Computed values

HfO2/SiO2/(001) Si heterostructure, added N atom (bonded to 2 H at 1.00 to 1.01 Å and 1 Si at 1.71 Å; 0.3 Å into the amorphous SiO2 from the Si/SiO2 interface at the channel's upper face) at a Si dangling bond (backed by two Si and one O) with added NH2 (charge 0; 0.2 Å into the amorphous SiO2 from the Si/SiO2 interface at the channel's upper face) in a stack by HSE (remark: one small model of the interface) -> q_IAO(N) in the ground state -0.91 e
the aqueous cleavage of the Ge-O bond of Ge(OH)2F-OSiH3 (a cluster model of SiGe's oxide) by OH⁻, 3 further explicit waters, etchant at 1 mol/L, associative path by ωB97M-V/SMD//B3LYP-D4 (remark: this method missed its lab check) -> Gibbs free energy at 25 °C of adduct intermediate Int1 referenced to the infinitely separated reactants -7.7 kJ mol⁻¹, free energy of the hydrogen-transfer transition state TS2 with respect to the isolated reactants at 25 °C 2.5 kJ mol⁻¹, relative free energy at 25 °C of the adduct formed as the second intermediate, with the sum of the isolated reactants set to zero 0.9 kJ mol⁻¹, free energy of adduct intermediate IM3 with respect to the isolated reactants at 25 °C -65.2 kJ mol⁻¹, G_rel of the 4th TS (Ge–O bond-breaking step, 25 °C, separated reactants as reference) -12.9 kJ mol⁻¹
WOF4* on Si-terminated tetragonal WSi2(112) with W* preadsorbed at 18.5 nm⁻², periodic surface cell of 1.24 square nanometres by r2SCAN+rVV10//rev-vdW-DF2 (remark: the same calculation in rev-vdW-DF2 missed its lab check on clean surfaces; an adsorbed state may be short-lived; it may split as it lands; the layer is metastable) -> E_ad (negative = bound) -6.36 eV
atom of nickel in place of silicon at the coincidence boundary between the Si-terminated (111) face of CoSi2 and (0001)-oriented β-Si3N4, interfacial solute density of one atom per 0.49 nm², 4:1 surface cells in coincidence at 0°, Si3N4 side strained by -1.2% and -1.2% by GGA-PBEsol (remark: not checked against measurements; an idealized interface, with no sites tried inside the Si3N4; depends on the coverage, as the cell is narrow) -> lowest segregation energy, referenced to a substitutional site in bulk CoSi2 (negative values favour segregation) -0.33 eV
Ir(111) (clean surface), surface Ir atom (bonded to 9 Ir, and to Ge of the adsorbate; level with the adsorbate-free surface's top heavy atom) beside intact adsorbed GeCl4, θ = 0.98 nm⁻² by r2SCAN+rVV10 (remark: partly dissociated, with a bond stretched by over 18%; at best metastable, as a reacted form is lower) -> shortest Ir-Ir bond distance 2.70 Å, longest Ir-Ir bond distance 2.76 Å, r(Ir_surf–Ge_ads) 2.40 Å
gas-phase TS for protolytic formation of RuO(OH)3F from RuO(OH)2F2 and H2O with release of HF, singlet PES by ωB97X-D3(BJ) -> interatomic distance R(Ru-F) of the cleaving bond 2.17 Å, Ru–F Mayer BO (bond being broken) 0.45, interatomic distance R(H-O) of the cleaving bond 1.15 Å, H–O Mayer BO (bond being broken) 0.56, interatomic distance R(Ru-O) of the incipient bond 2.05 Å, MBO of the forming Ru–O bond 0.64
corundum (Al2O3), (N_O–Hf_Al) defect complex, charge -1, spin 1/2, about C1 symmetry, nucleus: Al with 6 O at 1.81 to 1.99 Å, 3.58 Å from the atom with the most spin by PBEsol on HSE06 geometries -> quadrupole coupling constant C_Q(²⁷Al) -3.93 MHz, Voronoi spin population of the atom 0.006 electrons
the aqueous oxidation of the Ge-Si bond of Ge(OH)F2-SiH3 (a cluster model of SiGe) by H2O2, 3 further explicit waters, etchant at 1 mol/L, an alternative to the lowest path found, multistep oxidation by r2SCAN-D4/SMD//B3LYP-D4 (remark: this method missed its lab check; rough, as a constrained structure stands in for a saddle; ωB97M-V's barriers for Ge and SiGe are far above those from measured etch rates) -> ΔG‡ at 25 °C (maximum rise in G from the reactants or any prior minimum) 34.4 kJ mol⁻¹